Cu2ZnSiS4 (P21/m) | r2SCAN+rVV10 | incompressibility: 52 GPa
Ta2O5 (P6/mmm) | r²SCAN | incompressibility: 153 GPa
cubic Ti₆AgAu (Pm3̄) | r²SCAN | incompressibility: 134 GPa
orthorhombic Ba₃NTe (Cmcm) | r²SCAN | incompressibility: 22 GPa
monoclinic AgCuMgSiTe₄ (Pc) | r2SCAN+rVV10 | incompressibility: 49 GPa
triclinic Gd₁₂Al₁₇Si₃O₄₅N₃ (P1) | r²SCAN | incompressibility: 186 GPa
tetragonal KSc₄ZrOsIr₃Au₂ (P4mm) | GGA-PBEsol | incompressibility: 110 GPa
cubic Sr₃BiI₃ (Pm3̄m) | r2SCAN+rVV10 | incompressibility: 26 GPa
ZnMoN2 (P63mc) | r²SCAN | incompressibility: 256 GPa
ZnBeSe2 (Pna21) | r²SCAN | incompressibility: 72 GPa
Cs4Li4Cu2Ga2Se5S3 (P1) | r²SCAN | incompressibility: 28 GPa
Fe9Co2Cu (P4/mmm) | r²SCAN | incompressibility: 180 GPa
hexagonal HfW₂C₃ (P6₃/mmc) | r²SCAN | incompressibility: 346 GPa
Mg2CdO3 (C2/m) | r2SCAN+rVV10 | incompressibility: 161 GPa
ThTcCoSi2 (I-4m2) | r²SCAN | incompressibility: 160 GPa
Ti2NbCd2N2 (R3m) | r²SCAN | incompressibility: 144 GPa
monoclinic KSc₂₁Te₃₂ (P2/m) | r2SCAN+rVV10 | incompressibility: 21 GPa
tetragonal BaSr₂AgCdS₃F₃ (P4̄m2) | r²SCAN | incompressibility: 60 GPa
Na2Th2Ir5Si5 (Amm2) | r2SCAN+rVV10 | incompressibility: 107 GPa
monoclinic Zr₅N₂ (C2/c) | r²SCAN | incompressibility: 153 GPa
tetragonal Ba₃Zr₂S₇ (P4₂/mnm) | r2SCAN+rVV10 | incompressibility: 66 GPa
orthorhombic Sc₃Os₂Si₃ (Cmcm) | r²SCAN | incompressibility: 147 GPa
Hf3Ge (I-4) | r²SCAN | incompressibility: 126 GPa
monoclinic Zr₇VNi₈As₈ (Pm) | r²SCAN | incompressibility: 166 GPa